gaseous Sc(NMe2)3⁺ (doublet, cation of: tris(dimethylamido)scandium) was studied in ωB97X-D3(BJ), where its net Hirshfeld charge on the Sc atom equals 0.74 e, its min. Hirshfeld charge, single NMe2 ligand equals -0.06 e, its highest charge on one dimethylamino ligand from Hirshfeld population analysis equals 0.38 e, its integrated spin density on the Sc atom (Hirshfeld partitioning) equals 0.02, its lowest spin population (Hirshfeld) on an individual dimethylamide ligand equals 0.00 and its max. Hirshfeld spin on one NMe2 ligand equals 0.95.